PET-OMat-S (machine-learned potential) predicts that CaC2-II (space group C2/c) has a relative energy vs. the I4/mmm polymorph of -0.72 meV per atom.

DFT-PBEsol gives RbCuO (space group I4/mmm) (started as I-4m2) a relative energy vs. the I4/mmm polymorph of 0.00 meV per atom.

revPBE+D3(BJ) predicts that NaAgO (space group F-43m, No. 216) (remark: doubtful: it includes the strain energy of another functional's geometry) has a relative energy vs. the I4/mmm polymorph of 225.4 meV per atom.

LAK gives V2Se5 (space group Pmmn, No. 59) (remark: doubtful: it includes the strain energy of another functional's geometry) a relative energy vs. the I4/mmm polymorph of -127.4 meV per atom.

SevenNet-0+D3(BJ) (machine-learned potential) gives Ta2O5 (tantala) (space group Pmmn, No. 59) (remark: doubtful) a relative energy vs. the I4/mmm polymorph of -156.0 meV per atom.

SevenNet-l3i5 (machine-learned potential) gives dhcp palladium a relative energy vs. the I4/mmm polymorph of -48.36 meV per atom.

PBE+D3(BJ) gives NaSn2 (space group Fd-3m, No. 227) a relative energy vs. the I4/mmm polymorph of 158.2 meV per atom.

DFT (LDA) predicts that H (hydrogen) (space group P63/mmc, No. 194) (remark: doubtful: it includes the strain energy of another functional's geometry) has a relative energy vs. the I4/mmm polymorph of 2.12 meV per atom.

r²SCAN+rVV10 predicts that Nb2O5 (niobium(V) oxide) (space group Pmmn, No. 59) (remark: doubtful: it includes the strain energy of another functional's geometry) has a relative energy vs. the I4/mmm polymorph of -186.8 meV per atom.

DFT-PBEsol gives CsAgO (space group I4/mmm, No. 139) (initial structure: I4/m) a relative energy vs. the I4/mmm polymorph of -0.01 meV per atom.

revPBE predicts that rutile vanadium dioxide (space group P42/mnm, No. 136) (remark: doubtful: it includes the strain energy of another functional's geometry) has a relative energy vs. the I4/mmm polymorph of 101.0 meV per atom.

DFT (r2SCAN) predicts that MnP4 (manganese tetraphosphide) (space group I4/mmm, No. 139) (optimized from an Immm cell) (remark: not the ground state; doubtful: it includes the strain energy of another functional's geometry) has a relative energy vs. the I4/mmm polymorph of 1.86 meV per atom.

SevenNet-l3i5 (machine-learned potential) gives fluorite-type SiO2 (space group Fm-3m) a relative energy vs. the I4/mmm polymorph of 1257 meV per atom.

MS2 gives dhcp cobalt (remark: doubtful: it includes the strain energy of another functional's geometry) a relative energy vs. the I4/mmm polymorph of 18.69 meV per atom.

SevenNet-l3i5 (machine-learned potential) predicts that Bi4Ti3O12 (space group C2/m) has a relative energy vs. the I4/mmm polymorph of -24.44 meV per atom.

DFT (r2SCAN) predicts that BaC2 (barium carbide) (space group R-3m, No. 166) has a relative energy vs. the I4/mmm polymorph of 68.90 meV per atom.

AM05 gives CuF (space group P63mc) (remark: doubtful: it includes the strain energy of another functional's geometry) a relative energy vs. the I4/mmm polymorph of -82.01 meV per atom.

r²SCAN+D3(BJ) predicts that BaS2 (space group Cmce) has a relative energy vs. the I4/mmm polymorph of -6.08 meV per atom.

WC gives HgI (mercurous iodide) (space group Fm-3m, No. 225) (remark: doubtful: it includes the strain energy of another functional's geometry) a relative energy vs. the I4/mmm polymorph of 150.6 meV per atom.

MACE-MPA-0 (machine-learned potential) gives SrO2 (strontium peroxide) (space group I41/amd, No. 141) a relative energy vs. the I4/mmm polymorph of 686.2 meV per atom.

r²SCAN+D3(BJ) gives HgBr (mercurous bromide) (space group P63mc, No. 186) a relative energy vs. the I4/mmm polymorph of 398.6 meV per atom.

RPBE gives Nb2S5 (space group Pmmn) (remark: doubtful: it includes the strain energy of another functional's geometry) a relative energy vs. the I4/mmm polymorph of -75.94 meV per atom.

TPSS predicts that WN (tungsten mononitride) (space group P63mc, No. 186) (remark: doubtful: it includes the strain energy of another functional's geometry) has a relative energy vs. the I4/mmm polymorph of 6.58 meV per atom.

PET-OMat-S (machine-learned potential) predicts that V2S5 (space group Cmmm) has a relative energy vs. the I4/mmm polymorph of -72.79 meV per atom.